Relaxed structures from a DFT study of Ga on Zn's site next to Zn on Ga's site in InGaZnO4 (P2/m)

They can include metastable forms and reference structures, such as a clean host or a free molecule. Learned potentials proposed many of the starting structures, and made any amorphous part.

A periodic cell (24 Ga, 24 In, 96 O and 24 Zn atoms), relaxed in HSE06:
168
Lattice="-6.6269 -7.6318 8.5523 -6.6422 7.5823 -8.6074 -3.3892 -9.5682 -8.6349" pbc="T T T"
O -9.95 -2.058 -15.136
Ga -8.365 -2.932 -14.658
O -13.334 -5.79 -12.834
O -6.719 -5.765 -12.794
O -8.386 -2.908 -12.768
O -9.997 -5.758 -12.702
O -11.631 -2.905 -12.674
O -10.015 -0.094 -12.683
O -8.318 2.799 -12.663
In -11.675 -4.833 -11.694
In -8.366 -4.827 -11.658
In -10.018 -1.959 -11.591
In -6.689 -1.951 -11.645
In -8.352 0.886 -11.644
O -11.692 -6.75 -10.711
O -6.726 -3.87 -10.671
O -8.374 -6.727 -10.565
O -8.341 -1.028 -10.624
O -10.017 -3.881 -10.541
Zn -11.677 -6.743 -8.723
Zn -6.693 -3.855 -8.681
Ga -6.722 -9.578 -8.621
Ga -14.995 -6.765 -8.614
Ga -8.38 -6.737 -8.619
Zn -5.046 -6.703 -8.624
Ga -10.029 -3.885 -8.595
Zn -8.338 -1.005 -8.646
Ga -5.026 -0.996 -8.592
Ga -6.676 1.848 -8.594
Ga -8.315 4.702 -8.593
O -13.371 -7.755 -8.489
O -6.778 -7.712 -8.447
O -8.411 -4.854 -8.415
O -10.065 -1.999 -8.405
O -6.708 3.73 -8.386
O -9.977 -7.664 -8.327
O -11.634 -4.807 -8.312
O -4.978 -4.746 -8.34
O -6.622 -1.918 -8.284
O -8.28 0.941 -8.275
O -14.987 -6.752 -6.602
O -13.427 -9.657 -6.537
O -6.719 -9.611 -6.493
O -8.399 -6.756 -6.466
O -10.047 -3.902 -6.46
O -8.347 4.716 -6.46
O -9.957 -9.559 -6.373
O -11.612 -6.711 -6.364
O -5.036 -6.635 -6.433
O -3.41 -3.871 -6.431
O -11.693 -1.033 -6.445
O -5.047 -1.007 -6.423
O -6.693 1.849 -6.424
O -13.258 -3.84 -6.34
O -6.619 -3.812 -6.34
O -8.264 -0.962 -6.336
O -9.919 1.896 -6.326
O -4.91 4.786 -6.344
Ga -8.335 -10.522 -6.172
Ga -9.998 -7.675 -6.169
Ga -11.653 -4.827 -6.166
Zn -11.687 -10.542 -6.11
Zn -13.346 -7.696 -6.112
Zn -6.677 -7.655 -6.069
Zn -3.372 -7.648 -6.054
Zn -8.329 -4.818 -6.076
Ga -5.011 -4.795 -6.136
Zn -9.984 -1.961 -6.065
Ga -6.645 -1.934 -6.137
Ga -8.298 0.926 -6.136
Zn -6.638 3.788 -6.05
Zn -5.024 -10.513 -6.023
Zn -3.345 -1.938 -6.04
Zn -4.986 0.927 -6.035
O -8.338 -10.52 -4.233
O -10.002 -7.677 -4.226
O -11.65 -4.831 -4.223
O -5.012 -4.806 -4.187
O -13.291 -1.952 -4.193
O -6.655 -1.943 -4.193
O -8.305 0.918 -4.197
O -9.996 -13.384 -4.09
O -11.663 -10.519 -4.123
O -13.309 -7.683 -4.12
O -6.652 -7.653 -4.083
O -8.302 -4.801 -4.09
O -9.953 -1.948 -4.085
O -3.315 -1.919 -4.049
O -11.628 0.906 -4.043
O -4.955 0.943 -4.047
In -11.672 -12.438 -3.105
In -8.348 -12.426 -3.098
In -10.002 -9.575 -3.122
In -6.685 -9.561 -3.081
In -11.656 -6.73 -3.114
In -8.33 -6.717 -3.093
In -13.301 -3.881 -3.114
In -9.976 -3.869 -3.098
In -6.659 -3.853 -3.078
In -3.348 -3.839 -3.063
In -11.617 -1.014 -3.058
In -8.301 -0.997 -3.09
In -4.99 -0.981 -3.061
In -9.955 1.869 -3.075
In -6.638 1.878 -3.071
In -5.014 -6.703 -3.047
In -1.676 -0.971 -3.035
In -3.319 1.894 -3.027
O -11.712 -14.346 -2.096
O -6.703 -11.476 -2.095
O -8.364 -8.63 -2.095
O -10.008 -5.784 -2.099
O -11.652 -2.948 -2.101
O -5.022 -2.898 -2.065
O -6.665 -0.044 -2.069
O -8.324 -14.318 -1.983
O -10.002 -11.457 -2.009
O -11.647 -8.624 -1.985
O -13.301 -5.782 -1.982
O -6.67 -5.754 -1.952
O -3.374 -5.731 -2.036
O -8.31 -2.902 -1.963
O -9.934 -0.046 -1.984
O -5.05 -8.61 -1.913
O -1.674 -2.875 -1.922
O -3.322 -0.027 -1.924
Ga -10.011 -11.471 -0.06
Zn -6.695 -11.465 -0.106
Zn -8.331 -8.608 -0.109
Zn -9.969 -5.768 -0.114
Zn -3.351 -5.728 -0.059
Zn -11.614 -2.932 -0.116
Zn -4.996 -2.885 -0.082
Zn -6.639 -0.031 -0.085
Ga -5.04 -8.606 0.022
Ga -6.676 -5.757 -0.005
Ga -8.315 -2.91 -0.021
Ga -13.248 -0.058 -0.046
Ga -9.962 -0.05 -0.043
O -9.955 -15.357 0.052
O -8.413 -12.443 0.117
O -11.608 -0.953 0.099
O -10.043 -9.593 0.168
O -11.69 -6.747 0.169
O -5.065 -6.722 0.206
O -6.707 -3.877 0.19
O -8.362 -1.029 0.186
O -1.645 -0.952 0.156
O -6.639 -9.534 0.315
O -8.271 -6.68 0.294
O -9.912 -3.832 0.285
O -3.28 -3.782 0.32
O -4.923 -0.948 0.31
O -8.336 -2.913 2.149
O -6.695 -5.763 2.161
O -8.257 -8.562 2.277
O -9.891 -5.715 2.268
O -4.92 -2.837 2.271
Zn -8.336 -12.44 2.503
Ga -6.651 -9.543 2.462
Ga -8.284 -6.687 2.482
Ga -9.93 -3.835 2.454
Ga -3.304 -3.8 2.47
Zn -4.996 -6.679 2.574
Zn -6.634 -3.829 2.562
O -8.275 -6.693 4.433
In -6.628 -5.717 5.602
O -6.659 -7.674 6.613

A periodic cell (24 Ga, 24 In, 96 O and 24 Zn atoms), relaxed in HSE06:
168
Lattice="-6.6269 -7.6318 8.5523 -6.6422 7.5823 -8.6074 -3.3892 -9.5682 -8.6349" pbc="T T T"
O -9.933 -1.932 -15.002
Ga -8.357 -2.916 -14.642
O -13.333 -5.809 -12.824
O -6.725 -5.77 -12.802
O -8.373 -2.918 -12.751
O -9.997 -0.091 -12.753
O -9.995 -5.769 -12.691
O -11.615 -2.92 -12.691
O -8.312 2.792 -12.662
In -11.678 -4.84 -11.7
In -8.364 -4.84 -11.644
In -10.021 -1.98 -11.602
In -6.689 -1.958 -11.626
In -8.335 0.892 -11.629
O -11.703 -6.758 -10.701
O -6.72 -3.886 -10.655
O -8.367 -6.738 -10.561
O -8.363 -1.025 -10.638
O -10.021 -3.892 -10.542
Ga -13.362 -9.606 -8.665
Zn -11.674 -6.739 -8.715
Zn -5.064 -6.718 -8.692
Zn -6.689 -3.877 -8.666
Zn -8.338 -1.013 -8.65
Zn -6.724 -9.571 -8.63
Ga -8.374 -6.725 -8.609
Ga -10.035 -3.882 -8.597
Ga -5.026 -1.008 -8.587
Ga -6.673 1.842 -8.586
Ga -8.294 4.705 -8.593
O -13.399 -7.734 -8.451
O -8.422 -4.842 -8.407
O -10.07 -1.997 -8.425
O -6.696 3.719 -8.389
O -9.976 -7.652 -8.315
O -6.763 -7.599 -8.341
O -11.64 -4.803 -8.313
O -4.97 -4.787 -8.294
O -6.625 -1.934 -8.291
O -8.279 0.932 -8.293
O -13.423 -9.644 -6.52
O -15.064 -6.797 -6.53
O -10.055 -3.888 -6.459
O -11.693 -1.037 -6.456
O -6.732 -9.62 -6.366
O -11.631 -6.699 -6.358
O -8.429 -6.732 -6.414
O -3.396 -3.876 -6.44
O -5.047 -1.017 -6.441
O -6.698 1.84 -6.435
O -8.34 4.687 -6.432
O -9.987 -9.537 -6.327
O -4.917 -6.687 -6.347
O -13.265 -3.842 -6.343
O -6.606 -3.829 -6.338
O -8.26 -0.969 -6.345
O -9.912 1.886 -6.341
O -4.923 4.805 -6.339
Ga -8.351 -10.528 -6.219
Ga -10.011 -7.666 -6.152
Ga -11.654 -4.816 -6.158
Zn -11.684 -10.535 -6.099
Zn -5.04 -10.525 -6.074
Zn -13.338 -7.697 -6.097
Zn -6.696 -7.67 -6.135
Zn -8.339 -4.805 -6.065
Ga -4.99 -4.803 -6.135
Zn -9.986 -1.953 -6.067
Ga -6.643 -1.945 -6.133
Zn -3.341 -1.94 -6.055
Ga -8.297 0.917 -6.135
Ga -3.356 -7.656 -6.038
Zn -4.988 0.921 -6.048
Zn -6.636 3.776 -6.037
O -8.376 -10.537 -4.234
O -10.021 -7.667 -4.205
O -11.65 -4.819 -4.214
O -5.008 -4.809 -4.193
O -13.292 -1.949 -4.206
O -6.653 -1.942 -4.195
O -8.309 0.911 -4.196
O -10.006 -13.377 -4.116
O -11.673 -10.525 -4.109
O -13.31 -7.684 -4.109
O -6.648 -7.629 -4.111
O -8.304 -4.78 -4.08
O -9.945 -1.941 -4.084
O -3.32 -1.946 -4.075
O -11.615 0.906 -4.075
O -4.978 0.946 -4.071
In -6.694 -9.566 -3.164
In -11.677 -12.444 -3.118
In -8.355 -12.425 -3.13
In -10.004 -9.582 -3.122
In -11.652 -6.726 -3.099
In -8.333 -6.712 -3.112
In -5.028 -6.701 -3.058
In -13.298 -3.871 -3.107
In -9.976 -3.859 -3.084
In -6.658 -3.844 -3.073
In -3.345 -3.841 -3.06
In -11.616 -1.009 -3.093
In -8.299 -0.992 -3.076
In -4.977 -0.976 -3.061
In -1.69 -0.97 -3.066
In -9.955 1.865 -3.083
In -6.638 1.873 -3.059
In -3.324 1.878 -3.052
O -11.698 -14.363 -2.129
O -6.713 -11.472 -2.116
O -8.351 -8.632 -2.118
O -10.004 -5.774 -2.092
O -3.377 -5.754 -2.055
O -11.654 -2.92 -2.094
O -5.016 -2.901 -2.068
O -6.664 -0.044 -2.065
O -8.353 -14.334 -1.999
O -10.007 -11.483 -1.992
O -11.65 -8.63 -1.978
O -5.043 -8.606 -1.954
O -13.295 -5.777 -1.979
O -6.673 -5.749 -1.958
O -8.311 -2.89 -1.955
O -9.957 -0.036 -1.969
O -3.307 -0.021 -2.011
O -1.669 -2.87 -1.931
Ga -8.367 -14.356 -0.06
Ga -10.008 -11.491 -0.053
Zn -6.693 -11.467 -0.135
Zn -8.327 -8.616 -0.137
Zn -9.972 -5.759 -0.11
Zn -3.345 -5.723 -0.067
Zn -11.625 -2.914 -0.107
Zn -4.991 -2.87 -0.079
Zn -6.634 -0.028 -0.075
Ga -5.04 -8.608 -0.012
Ga -6.676 -5.754 -0.016
Ga -8.316 -2.896 -0.014
O -9.963 -15.368 0.135
O -8.403 -12.479 0.152
O -10.037 -9.61 0.159
O -11.687 -6.756 0.165
O -5.063 -6.727 0.185
O -6.714 -3.876 0.186
O -8.38 -1.013 0.186
O -1.525 -0.999 0.239
O -11.632 -0.925 0.166
O -6.633 -9.539 0.297
O -8.272 -6.685 0.285
O -9.921 -3.816 0.286
O -3.266 -3.779 0.307
O -5.008 -0.986 0.391
O -6.69 -5.765 2.138
O -8.342 -2.904 2.145
O -9.896 -5.709 2.244
O -8.257 -8.568 2.254
O -4.911 -2.868 2.305
Ga -6.651 -9.542 2.444
Ga -8.285 -6.688 2.441
Ga -9.937 -3.827 2.446
Zn -8.329 -12.431 2.508
Zn -4.99 -6.682 2.539
Zn -6.631 -3.827 2.529
Ga -3.3 -3.811 2.472
O -8.267 -6.691 4.384
In -6.635 -5.717 5.514
O -6.653 -7.649 6.573
Ga -6.614 -7.643 8.478

A periodic cell (24 Ga, 24 In, 96 O and 24 Zn atoms, charge +1, net moment 1 μB), relaxed in HSE06:
168
Lattice="-6.6269 -7.6318 8.5523 -6.6422 7.5823 -8.6074 -3.3892 -9.5682 -8.6349" pbc="T T T"
O -9.942 -2.083 -15.124
Ga -8.353 -2.951 -14.644
O -13.342 -5.794 -12.827
O -6.727 -5.759 -12.808
O -8.378 -2.915 -12.755
O -9.991 -5.761 -12.691
O -11.632 -2.91 -12.669
O -10.033 -0.086 -12.701
O -8.323 2.806 -12.661
In -11.676 -4.84 -11.687
In -8.361 -4.831 -11.641
In -10.019 -1.966 -11.589
In -6.689 -1.951 -11.636
In -8.348 0.892 -11.645
O -11.694 -6.754 -10.705
O -6.702 -3.883 -10.655
O -8.349 -6.741 -10.557
O -8.351 -1.023 -10.634
O -10.014 -3.887 -10.537
Zn -5.051 -6.733 -8.774
Zn -11.678 -6.746 -8.719
Zn -6.69 -3.866 -8.671
Zn -8.338 -1.004 -8.651
Ga -6.715 -9.582 -8.624
Ga -15 -6.765 -8.615
Ga -8.376 -6.734 -8.62
Ga -10.03 -3.883 -8.592
Ga -5.028 -0.996 -8.6
Ga -6.676 1.85 -8.599
Ga -8.312 4.697 -8.589
O -13.381 -7.755 -8.49
O -6.737 -7.695 -8.376
O -8.406 -4.855 -8.41
O -10.064 -1.998 -8.414
O -6.707 3.73 -8.39
O -9.968 -7.664 -8.328
O -11.634 -4.809 -8.31
O -6.619 -1.927 -8.298
O -8.277 0.94 -8.283
O -4.974 -4.847 -8.235
O -14.971 -6.741 -6.599
O -13.433 -9.659 -6.539
O -6.721 -9.633 -6.484
O -8.411 -6.749 -6.465
O -10.048 -3.896 -6.466
O -11.694 -1.032 -6.456
O -8.347 4.706 -6.456
O -9.955 -9.561 -6.378
O -11.613 -6.711 -6.371
O -3.394 -3.837 -6.435
O -5.047 -1.007 -6.433
O -6.695 1.85 -6.429
O -4.914 4.78 -6.352
O -5.033 -6.605 -6.304
O -13.258 -3.834 -6.343
O -6.63 -3.786 -6.348
O -8.269 -0.953 -6.343
O -9.92 1.897 -6.335
Ga -8.346 -10.536 -6.167
Ga -10.008 -7.679 -6.171
Ga -11.653 -4.824 -6.171
Zn -11.689 -10.54 -6.122
Zn -13.332 -7.702 -6.111
Zn -6.761 -7.711 -6.071
Zn -8.34 -4.808 -6.074
Ga -5.008 -4.673 -6.097
Zn -9.988 -1.955 -6.066
Ga -6.655 -1.906 -6.132
Ga -8.299 0.933 -6.137
Zn -5.021 -10.533 -6.017
Zn -3.271 -7.717 -6.047
Zn -3.337 -1.904 -6.027
Zn -4.991 0.93 -6.05
Zn -6.636 3.782 -6.041
O -8.347 -10.526 -4.224
O -9.999 -7.68 -4.23
O -11.65 -4.829 -4.23
O -5.011 -4.808 -4.192
O -13.292 -1.942 -4.191
O -6.654 -1.942 -4.194
O -8.306 0.921 -4.199
O -9.988 -13.377 -4.11
O -11.664 -10.507 -4.131
O -13.314 -7.684 -4.122
O -6.629 -7.642 -4.111
O -8.295 -4.797 -4.094
O -9.953 -1.946 -4.088
O -11.618 0.9 -4.056
O -4.967 0.936 -4.059
O -3.317 -1.912 -4.04
In -11.676 -12.431 -3.162
In -8.354 -12.432 -3.085
In -10.005 -9.577 -3.113
In -6.684 -9.569 -3.084
In -11.656 -6.727 -3.122
In -8.333 -6.712 -3.104
In -13.297 -3.876 -3.115
In -9.979 -3.866 -3.104
In -6.668 -3.846 -3.064
In -11.616 -1.012 -3.054
In -8.304 -0.993 -3.094
In -4.993 -0.978 -3.054
In -9.956 1.867 -3.07
In -6.64 1.875 -3.068
In -3.326 1.889 -3.085
In -5.013 -6.705 -3.009
In -3.337 -3.829 -3.043
In -1.673 -0.964 -3.029
O -11.711 -14.349 -2.154
O -6.709 -11.482 -2.093
O -8.353 -8.624 -2.108
O -10.007 -5.782 -2.109
O -11.652 -2.944 -2.103
O -5.023 -2.902 -2.066
O -6.666 -0.044 -2.069
O -8.354 -14.335 -1.974
O -10.036 -11.481 -1.989
O -11.647 -8.62 -1.991
O -13.3 -5.779 -1.989
O -6.674 -5.756 -1.958
O -3.371 -5.73 -2.038
O -8.315 -2.899 -1.964
O -9.935 -0.044 -1.986
O -5.054 -8.613 -1.92
O -1.669 -2.865 -1.92
O -3.317 -0.001 -1.919
Zn -6.693 -11.464 -0.103
Zn -8.333 -8.614 -0.115
Zn -9.973 -5.767 -0.127
Zn -3.347 -5.728 -0.054
Zn -11.618 -2.93 -0.118
Zn -4.993 -2.884 -0.079
Zn -6.64 -0.032 -0.087
Ga -10.011 -11.487 -0.047
Ga -5.041 -8.609 0.023
Ga -6.677 -5.758 -0.006
Ga -8.317 -2.907 -0.025
Ga -13.253 -0.059 -0.049
Ga -9.966 -0.051 -0.047
O -9.999 -15.344 0.141
O -8.415 -12.448 0.122
O -10.052 -9.608 0.147
O -11.615 -0.947 0.087
O -11.69 -6.748 0.164
O -5.066 -6.723 0.188
O -6.709 -3.876 0.183
O -8.364 -1.027 0.188
O -1.644 -0.951 0.163
O -6.642 -9.534 0.306
O -8.275 -6.681 0.29
O -9.913 -3.833 0.285
O -3.278 -3.781 0.312
O -4.918 -0.941 0.303
O -8.337 -2.912 2.149
O -6.691 -5.765 2.152
O -8.255 -8.562 2.263
O -9.893 -5.717 2.27
O -4.919 -2.84 2.261
Ga -9.932 -3.837 2.433
Zn -8.323 -12.431 2.511
Ga -6.65 -9.539 2.462
Ga -8.284 -6.687 2.456
Zn -6.632 -3.83 2.538
Ga -3.306 -3.804 2.475
Zn -4.99 -6.681 2.561
O -8.274 -6.7 4.412
In -6.623 -5.722 5.538
O -6.663 -7.643 6.617
